Calculated properties

## orthorhombic CaSn$_2$Te$_3$ (calcium tin telluride) in Immm, No. 71, on the lattice of CaPb2Te3
DFT-PBEsol results
average nearest-neighbor distance ⟨d$_{NN}$⟩: 3.200 Å
mean distance between the tin site and the 6 closest atoms: 3.201 Å